Computed values

| Crystal | Symmetry | System | Functional | E − E(P42/mnm) [meV per atom] |
|---|---|---|---|---|
| CO2 | P42/mnm | started as P41212 | HSE06+D3 | -0.18 |